DFT results

Q: What does r2SCAN meta-GGA give for the (100) facet of KAg2AsO4 (I-42m) (slab thickness = 11.8 Å)?
A: The average nearest-neighbor distance is 1.969 Å, the film thickness t from the outermost nuclear positions is 10.71 Å and the shortest interatomic distance d_min is 1.689 Å.

Task: estimate the DFT (PBEsol) result for the (001) facet of Ti2NbN3 (Immm) (slab thickness = 13.6 Å).
Answer: average nearest-neighbor distance 2.081 Å, film thickness t from the outermost nuclear positions 12.14 Å and shortest interatomic distance d_min 1.989 Å

Q: What does DFT (PBE) give for the (11-20) facet of MgZn3S2Te2 (P3m1) (slab thickness = 10.4 Å)?
A: The average nearest-neighbor distance is 2.450 Å, the film thickness t from the outermost nuclear positions is 9.182 Å and the shortest interatomic distance d_min is 2.259 Å.

Task: estimate the DFT (PBEsol) result for the (11-20) facet of NaBiS2 (R-3m) (slab thickness = 6.0 Å).
Answer: average nearest-neighbor distance 2.758 Å, film thickness t from the outermost nuclear positions 3.860 Å and shortest interatomic distance d_min 2.693 Å

Task: estimate the r²SCAN+D3(BJ) result for an atomically thin sheet of BiTeI (P6_3mc) (4 layers thick).
Answer: average nearest-neighbor distance 3.117 Å, vertical height h between the lowest and highest atoms 25.01 Å and average interlayer spacing 7.074 Å

Task: estimate the DFT (PBEsol) result for the (001) facet of TaMo2 (Cmcm) (slab thickness = 11.2 Å).
Answer: average nearest-neighbor distance 2.685 Å, film thickness t from the outermost nuclear positions 8.909 Å and shortest interatomic distance d_min 2.654 Å

Task: estimate the DFT (PBEsol) result for the (110) facet of HfPtSi (Pnma) (slab thickness = 5.0 Å).
Answer: average nearest-neighbor distance 2.485 Å, film thickness t from the outermost nuclear positions 3.696 Å and shortest interatomic distance d_min 2.382 Å

Task: estimate the DFT (PBE) result for the (110) facet of TiHfCN (P4/mmm) (slab thickness = 8.9 Å).
Answer: average nearest-neighbor distance 2.142 Å, film thickness t from the outermost nuclear positions 6.742 Å and shortest interatomic distance d_min 2.031 Å

Task: estimate the DFT (PBE) result for the (100) facet of HfZrNbN3 (P2_1/m) (slab thickness = 5.6 Å).
Answer: average nearest-neighbor distance 2.029 Å, film thickness t from the outermost nuclear positions 4.367 Å and shortest interatomic distance d_min 1.977 Å

Q: What does DFT (PBEsol) give for the (11-20) facet of anti-NiAs-type NbN (slab thickness = 7.4 Å)?
A: The average nearest-neighbor distance is 2.094 Å, the film thickness t from the outermost nuclear positions is 5.862 Å and the shortest interatomic distance d_min is 2.011 Å.

Q: What does DFT (PBEsol) give for the (0001) facet of dhcp Co (slab thickness = 9.9 Å)?
A: The average nearest-neighbor distance is 2.406 Å, the film thickness t from the outermost nuclear positions is 7.870 Å and the shortest interatomic distance d_min is 2.394 Å.

Task: estimate the r2SCAN meta-GGA result for the (111) surface of fluorite CdF2 (Fm-3m) (6.2 Å film).
Answer: average nearest-neighbor distance 2.341 Å, film thickness t from the outermost nuclear positions 4.703 Å and shortest interatomic distance d_min 2.340 Å

Q: What does DFT (PBE) give for the (100) facet of rutile GeO2 (P4_2/mnm) (slab thickness = 9.0 Å)?
A: The average nearest-neighbor distance is 1.877 Å, the film thickness t from the outermost nuclear positions is 8.712 Å and the shortest interatomic distance d_min is 1.845 Å.

Q: What does PBE+D3(BJ) give for an atomically thin sheet of AlCl3 (C2/m) (3 layers thick)?
A: The average nearest-neighbor distance is 2.331 Å, the vertical height h between the lowest and highest atoms is 14.43 Å and the average interlayer spacing is 5.878 Å.

Task: estimate the DFT (PBEsol) result for the (11-20) facet of ZnGeAs2 (R3m) (slab thickness = 6.0 Å).
Answer: average nearest-neighbor distance 2.404 Å, film thickness t from the outermost nuclear positions 4.653 Å and shortest interatomic distance d_min 2.365 Å

Q: What does DFT (PBEsol) give for the (11-20) facet of MgZnTe2 (P3m1) (slab thickness = 8.8 Å)?
A: The average nearest-neighbor distance is 2.635 Å, the film thickness t from the outermost nuclear positions is 7.322 Å and the shortest interatomic distance d_min is 2.565 Å.

Task: estimate the PBE+D3(BJ) result for an atomically thin sheet of PdTaNbSe6 (Cm) (layer count 1).
Answer: average nearest-neighbor distance 2.533 Å, vertical height h between the lowest and highest atoms 3.949 Å, unit-cell edge length a 3.347 Å and cell length b 18.79 Å

Q: What does DFT (PBE) give for the (11-20) surface of AuAg (R-3m) (5.9 Å film)?
A: The average nearest-neighbor distance is 2.818 Å, the film thickness t from the outermost nuclear positions is 4.292 Å and the shortest interatomic distance d_min is 2.786 Å.

Q: What does PBE+D3(BJ) give for an atomically thin sheet of InS (R3m) (layer count 1)?
A: The average nearest-neighbor distance is 2.538 Å, the vertical height h between the lowest and highest atoms is 5.198 Å and the unit-cell edge length a is 3.876 Å.

Q: What does DFT (PBEsol) give for the (11-20) facet of CdSnPAs (R3m) (slab thickness = 6.4 Å)?
A: The average nearest-neighbor distance is 2.509 Å, the film thickness t from the outermost nuclear positions is 4.788 Å and the shortest interatomic distance d_min is 2.421 Å.

Task: estimate the DFT (PBEsol) result for the (001) facet of Ni3Al4 (C2/m) (slab thickness = 4.5 Å).
Answer: average nearest-neighbor distance 2.377 Å, film thickness t from the outermost nuclear positions 2.861 Å and shortest interatomic distance d_min 2.372 Å

Q: What does DFT (PBEsol) give for a (110) film of RuRhAl2 (about 10 Å thick, with Ge for the outermost Al)?
A: The average nearest-neighbor distance is 2.550 Å, the vertical height h between the lowest and highest atoms is 8.506 Å and the shortest interatomic distance between a substituted site and the remainder of the film is 2.562 Å.

Task: estimate the DFT (PBE) result for the (001) facet of Sr2HfZrO6 (P2_1/c) (slab thickness = 8.8 Å).
Answer: average nearest-neighbor distance 2.122 Å, film thickness t from the outermost nuclear positions 7.705 Å and shortest interatomic distance d_min 1.920 Å

Task: estimate the DFT (PBE) result for the (11-20) facet of WSiC2 (R3m) (slab thickness = 9.3 Å).
Answer: average nearest-neighbor distance 1.905 Å, film thickness t from the outermost nuclear positions 8.076 Å and shortest interatomic distance d_min 1.806 Å